{"formula": "three-Ga-backed N dangling-bond trap near Si3N4 on polar-face GaN", "case": "0.9 Å into the GaN from interface 2, the N face, (000-1), of GaN against Si3N4, total charge 0, reaction: N• + H2 → N-H + H", "xc": "r2SCAN+rVV10 + transition-state theory with a kT/h prefactor", "remark": "one path at one site in one model; the released atom ends up bonded, not free; not checked against measurements", "log10 of the backward rate constant in s⁻¹, including ZPE correction, at 125 °C": 1.0, "log10 of the backward rate constant in s⁻¹, including ZPE correction, at 400 °C": 6.1}
{"formula": "initially clean m-ZrO2(-111) with an adsorbed HF density of 5.3 × 10¹⁴ cm⁻²", "case": "removal of one surface atom as ZrF4(g), cell area 1.33 nm²", "xc": "r2SCAN+rVV10", "remark": "not checked against measurements; a rebuilt layer, which a real surface needn't reach; an upper bound", "ΔE_rem (minimum over sites found, any ligands supplied by the surface) [eV]": 6.81}
{"formula": "reactant-side complex (gas-phase ligand exchange, NbI5 + SiH3N(CH3)2 → Nb(N(CH3)2)I4 + SiH3I)", "case": "2S+1 = 1", "xc": "PBE0-D3(BJ)//ωB97X-D3(BJ)", "remark": "not checked against measurements", "enthalpy relative to the separated reactants at 298 K [kJ mol⁻¹]": -44.3}
{"formula": "Ta(CH3)2_ads → Ta(CH2)(CH3)_ads + H_ads on aluminum-terminated Al3Ta(110)", "xc": "harmonic transition-state theory on optB88-vdW//rev-vdW-DF2", "remark": "the same calculation in rev-vdW-DF2 missed its lab check on barriers; the barrier may be too low, as DFT didn't follow the whole path", "log10 of the forward rate constant in s⁻¹ at 200 °C": 6.4, "log10 of the forward rate constant in s⁻¹ at 300 °C": 7.4, "log10 of the forward rate constant in s⁻¹ at 400 °C": 8.2, "log₁₀(k_−1/s⁻¹), reverse step, per site with θ = 1 for each reacting adsorbate, T = 300 °C": 10.1}
{"formula": "wurtzite AlN", "sg": "P63mc", "case": "P on N's site, charge +1, 1 unpaired electron, no free-carrier scattering, 1e20 defects/cm³", "xc": "HSE06 (partly with r2SCAN force constants) + T-matrix and Boltzmann transport", "remark": "the same calculation in r2SCAN missed its lab check on dopants that give free carriers; the defect's scattering is probably a little low; leaves out scattering by the defect's spin or reorientation", "⟨τ_ph-def⁻¹⟩ at 2 THz (IFC perturbation only) [ns⁻¹]": 3.0, "⟨τ_ph-def⁻¹⟩ at 3 THz (IFC perturbation only) [ns⁻¹]": 20, "⟨τ_ph-def⁻¹⟩ at 4 THz (IFC perturbation only) [ns⁻¹]": 120, "⟨τ_ph-def⁻¹⟩ at 6 THz (IFC perturbation only) [ns⁻¹]": 210, "⟨τ_ph-def⁻¹⟩ at 8 THz (IFC perturbation only) [ns⁻¹]": 150, "⟨τ_ph-def⁻¹⟩ at 12 THz (IFC perturbation only) [ns⁻¹]": 130}
{"formula": "the fifth transition state in the aqueous cleavage of the Si-O bond of Si(NH2)3-OSiH3 (a cluster model of silicon oxynitride) by water (helped by H3PO4)", "case": "3 further explicit waters, etchant at 1 mol/L, associative path; at this point: Si-O forms and H transfer", "xc": "ωB97M-V/SMD//B3LYP-D4", "bond order (Wiberg) of the Si–O linkage to the departing fragment": 0.70, "intrinsic atomic orbital (IAO) charge on the Si center [e]": 1.81, "IAO atomic charge on the departing O atom [e]": -1.02, "Wiberg index of the developing Si···O bond": 0.08}
{"formula": "van der Waals stack of 3 GaSe monolayers in AbbA-BccB-CaaC registry", "case": "stacking notation starts at the bottom, capitals mark anions", "xc": "rev-vdW-DF2", "remark": "not checked against measurements", "lattice constant a (taken from the isolated layer and kept fixed) [Å]": 3.783, "interlayer binding energy per interface [meV/Å²]": 15.63, "electrostatic potential offset between vacuum plateaus (top minus bottom) [mV]": -48.3, "2D sheet polarization normal to the plane (positive toward the top) [pC/m]": -0.428}
{"formula": "a Si dangling bond (backed by three C) with added H near the interface of Al2O3 on 4H-SiC(0001)", "case": "0.9 Å into the 4H-SiC from interface 1, the Si face, (0001), of 4H-SiC against Al2O3", "xc": "HISS", "remark": "one site in one model; shallow levels aren't counted; a lower structure may be missing", "thermodynamically stable charge state over the entire 4H-SiC band gap [e]": 0.00}
{"formula": "hafnon (hafnium(IV) silicate)", "case": "gallium diffusing interstitially, path: the lowest for long-range travel along one line, charge +3", "xc": "DFT-PBEsol", "remark": "not checked against measurements", "diffusion barrier [eV]": 0.29, "migration volume (positive if pressure raises the barrier) [Å³]": 1.5, "slope of migration energy vs. tensile biaxial strain in the (001) plane [meV/%]": -55, "dE_m/dε (uniaxial stress ∥ [100], tensile ε > 0) [meV/%]": -26}
{"formula": "bare W(110) slab", "case": "one impact of a neutral 35 eV Ar atom, incident along the normal, on a line that passes 0.87 Å from W at the top and 0.84 Å from W 2.1 Å below the top, slab at 0 K, at the moment of the greatest force on the projectile", "xc": "DFT-r2SCAN", "remark": "not checked against measurements; one trajectory, not a mean", "potential energy with respect to the substrate at rest and the projectile at infinite separation [eV]": 22.03}
{"formula": "the aqueous cleavage of the Si-Ge bond of SiH2(OH)-Ge(GeH3)3 (a cluster model of SiGe) by HF2⁻", "case": "3 further explicit waters, etchant at 1 mol/L, associative path", "xc": "ωB97M-V/C-PCM//B3LYP-D4", "remark": "this method missed its lab check; the change with temperature is unreliable; ωB97M-V's barriers for Ge and SiGe are far above those from measured etch rates", "log10 of the Eyring rate constant per bond (s⁻¹) at 80 °C and 1 M etchant": 2.4}
{"formula": "amorphous InGaZnO4 of low density (5.53 g/cm³)", "case": "O atom (bonded to 2 Ga and 2 Zn; 3.58 Å from the defect) at interstitial H (charge +1; as a hydroxyl; nearest metals Zn at 2.4 Å, Ga at 2.5 Å, Ga at 2.5 Å, In at 2.6 Å and In at 3.0 Å)", "xc": "DFT-r2SCAN", "remark": "such values missed their lab check; a learned potential made the glass", "C_Q(¹⁷O) [MHz]": 3.69, "electric field gradient asymmetry parameter": 0.68}
{"formula": "wurtzite zinc monoxide", "sg": "P6_3mc, no. 186", "case": "silver dopant on a zinc site, net charge -1 e", "xc": "DFT-r2SCAN", "remark": "such values missed their lab check", "mean O 1s BE shift vs. defect-free bulk in the initial-state approximation (3 atoms 2.3 Å from the defect centre, lower-valued of 2 groups at this distance) [eV]": -0.96, "O 1s BE shift vs. defect-free bulk in the initial-state approximation (single atom 2.3 Å from the defect centre, higher-valued of 2 environments at this distance) [eV]": -0.86}
{"formula": "aqueous [Co(C3H4N2)(OH)(H2O)4]²⁺", "case": "octahedral, singlet, ligand bound by 1 ring N, protonated at ring N; ligand, in any protonation state: pyrazole", "xc": "B3LYP-D4/C-PCM with no outer waters", "bond distance between the cobalt centre and the N donor in the ligand ring [Å]": 1.905, "Co–O(hydroxide) bond distance [Å]": 1.844, "shortest Co–O(water) distance [Å]": 1.928, "longest Co–O(aqua) distance [Å]": 1.983}
{"formula": "zirconium(III) bromide", "sg": "P6_3/mcm, no. 193", "xc": "RPBE//rev-vdW-DF2", "remark": "not checked against measurements; has imaginary modes; open d shells are described poorly without a U", "formation energy (from solid Zr and Br₂ gas) [eV per atom]": -1.38}
{"formula": "β-Si3N4(0001) with 6.0 NH2 and 6.0 NH per nm²", "case": "reaction N-H* + MgCp2 → N-Mg(C5H5)* + CpH (first ligand exchange), 1.50 nm² cell", "xc": "ωB97M-V//r2SCAN+rVV10", "remark": "not checked against measurements; includes a rearrangement after desorption", "desorption energy E_des (gaseous product) [eV]": -0.20}
{"formula": "fcc Cu(111) / Zr-terminated CrB-type ZrSi(010) junction", "case": "stacking listed from the bottom, 15:6 coincidence supercell, up to 1.5% strain, close-packed rows aligned", "xc": "RPBE", "remark": "the same calculation in r2SCAN missed its lab check; an idealized interface", "work of adhesion between bottom Cu and top ZrSi [J/m2]": 1.94}
{"formula": "aluminium antimonide", "sg": "F-43m, no. 216", "case": "RTA, 300 K", "xc": "HSE06 (partly with r2SCAN force constants) + Boltzmann transport (3- and 4-phonon and isotope scattering)", "phonon mean free path (MFP) at which cumulative κ reaches 10% of the total [nm]": 75, "phonon mean free path (MFP) at which cumulative κ reaches 50% of the total [nm]": 370, "phonon mean free path (MFP) at which cumulative κ reaches 90% of the total [nm]": 2500}
{"formula": "aluminium", "sg": "Fm-3m, no. 225", "case": "brittle cleavage along a (111) sheet of Bi solutes occupying Al lattice sites, Bi coverage 3.63 atoms nm⁻² or 1 per 4 primitive 1×1 cells, no net cell charge, cleavage through a 2.30 Å interlayer gap", "xc": "DFT-r2SCAN", "remark": "the guests' form in the crystal is probably only metastable", "rigid separation energy in the large-separation limit [J/m2]": 1.240}
{"formula": "Si2H6(a) → SiH3SiH2(a) + H(a) on the Mo(110) surface with a preadsorbed oxygen density of 8.0 atoms/nm²", "case": "A = 1.12 nm²", "xc": "RPBE//rev-vdW-DF2", "remark": "not checked against measurements; the layer rearranges into a higher form than its reference, and a lower one may exist; an adsorbate has partly split; an adsorbed state may be short-lived; it may split as it lands", "reaction energy for separately adsorbed reactants and products [eV]": -0.27}
{"formula": "germanium", "sg": "Fd-3m, no. 227", "case": "relaxed shear on the (111) plane in the [11-2] direction at a fixed hydrostatic pressure of −2 GPa, stress and strain measured from equilibrium at that pressure", "xc": "DFT-r2SCAN", "interatomic distance of the Ge-Ge neighbours stretched most by the load at 17.5% strain in shear [Å]": 2.534, "interatomic distance of the Ge-Ge neighbours stretched most by the load at 21% strain in shear [Å]": 2.542, "interatomic distance of the Ge-Ge neighbours stretched most by the load at 24.5% strain in shear [Å]": 2.550, "interatomic distance of the Ge-Ge neighbours stretched most by the load at 28% strain in shear [Å]": 2.557, "interatomic distance of the Ge-Ge neighbours stretched most by the load at 31.5% strain in shear [Å]": 2.563, "interatomic distance of the Ge-Ge neighbours stretched most by the load at 35% strain in shear [Å]": 2.573}
{"formula": "O-vacancy defect near the SiO2/Si(001) interface, structure 3", "case": "at a depth of 5.6 Å in amorphous SiO2 from interface 1, 2-fold coordinated by Si", "xc": "DFT-HSE06", "remark": "one site in one model", "total spin magnetic moment (q = +1) [μB]": 1, "minimum silicon–silicon separation across the vacancy in the +1 charge state [Å]": 4.80, "maximum Hirshfeld spin moment on a single atom (Si), charge state +1 [μB]": 0.69}
{"formula": "aqueous hydrolysis of the silicon–nitrogen bond by H2O in silicon nitride modeled as the Si(NH2)2F-NHSiH3 cluster", "case": "microsolvated by 3 additional waters, in pure water, associative channel", "xc": "B3LYP-D4/C-PCM", "remark": "this method missed its lab check; ωB97M-V's Si-N barriers are far below those from measured etch rates", "Gibbs free energy increase at 25 °C between the two points that define the ωB97M-V barrier [kJ mol⁻¹]": 63.0}
{"formula": "N on O's site in amorphous In-Ga oxide (In:Ga = 1:1)", "case": "at an O site originally bonded to Ga at 1.89 Å, Ga at 1.92 Å, In at 2.16 Å, Ga at 2.20 Å, Fermi level at the conduction band minimum, against ½N2 and ½O2", "xc": "DD-PBE0", "remark": "a learned potential made the glass; not checked against measurements, and a related check on crystals missed; one site in one model; includes a lasting rearrangement of the glass", "defect formation energy, q = +1 [eV]": 6.16}
{"formula": "amorphous SiBCN with 8 at.% H (Si28B24N54C8H10 model)", "case": "reaction B-N + HF → B-F + H-N of one molecule with one B-N bond, bond selected as typical, B–N distance 1.43 Å, first shell of 3 N for the attacked B and 3 B for the leaving N, B–N–B angles involving the bond 111°, 123°", "xc": "rev-vdW-DF2 on r2SCAN+rVV10 geometries", "remark": "the same calculation in r2SCAN+rVV10 missed its lab check on reaction energies; the glass is a bond-switching model; this glass's gap and easiest reactions may be those of defects; the attacked bond doesn't fully break", "overall reaction energy from the free gas molecule and guest-free glass to the product (negative if downhill) [eV]": -0.03}
{"formula": "Te-doped tetragonal Hf0.5Zr0.5O2 (P42/nmc) with 6.25% of the cation sites substituted", "case": "zero external stress, random alloy modelled by one Hf15Zr15Te2O64 SQS", "xc": "r2SCAN+rVV10", "cell volume per cation [Å³]": 33.85}
{"formula": "Ru(0001) surface with a 1/4 ML p(2×2) oxygen adlayer in hcp hollow sites", "case": "surface Ru atom (bonded to 9 Ru, and to Cl of the adsorbate; 1.2 Å below the adsorbate-free surface's top heavy atom) beside intact adsorbed SiH3Cl, θ = 0.99 nm⁻²", "xc": "PBEsol ΔSCF on r2SCAN+rVV10 geometries", "remark": "its lab check passed, but had no case like this; at best metastable, as a reacted form is lower", "E_B(Ru 3d5/2) (E_F = 0, calibrated to one experimental line) [eV]": 279.66, "XPS chemical shift of Ru 3d5/2 from the substrate component [eV]": -0.34}
{"formula": "wz-AlN with a cation-site Gd concentration of 33.3%", "case": "zero pressure, one Al32Gd16N48 SQS, single-domain state", "xc": "r2SCAN+rVV10", "remark": "not checked against measurements", "elastic constant C11 [GPa]": 245, "elastic constant C12 [GPa]": 127, "elastic constant C13 [GPa]": 119, "elastic constant C33 [GPa]": 238, "elastic constant C44 [GPa]": 67}
{"formula": "the reaction CH3NC(CH3)NCH* → CH3NC(CH3)N* + CH* on Al-terminated RuAl(100)", "xc": "r2SCAN+rVV10//rev-vdW-DF2", "remark": "not checked against measurements; the program warned about an electronic state", "reaction energy for separately adsorbed reactants and products [eV]": -0.15}
{"formula": "amorphous phase of In-Ga-Zn-O with 3:1:2 cation stoichiometry", "case": "O atom (bonded to 2 In and 2 Zn; 3.70 Å from the defect) at an O vacancy holding one H (charge -1; as H on metal; the missing O was bonded to 4 In; nearest metals In at 1.9 Å, In at 2.0 Å, In at 2.3 Å, In at 2.3 Å and Ga at 3.5 Å)", "xc": "LAK on r2SCAN geometries", "remark": "such values missed their lab check; a learned potential made the glass; metals trap two of the electrons, and in HSE06 such forms are almost never as stable as charge +1", "C_Q(¹⁷O) [MHz]": 1.95}
{"formula": "elementary step CH2CCHC* + O* → CHCCHC* + OH* on Rh(111)", "xc": "r2SCAN+rVV10//rev-vdW-DF2", "remark": "the same calculation in rev-vdW-DF2 missed its lab check; the slab's lower magnetic state isn't used", "transition-state energy relative to the separately adsorbed reactants [eV]": 1.67}
{"formula": "reaction Ru(tmm)(CO)2* → Ru(CO)2* + tmm* on Ru/Si-terminated CsCl-type RuSi(110)", "case": "tmm: trimethylenemethane", "xc": "optB88-vdW//rev-vdW-DF2", "remark": "the same calculation in rev-vdW-DF2 missed its lab check; close to its periodic image, so may depend on the cell's size", "reaction barrier measured from the adsorbed reactant [eV]": 1.14}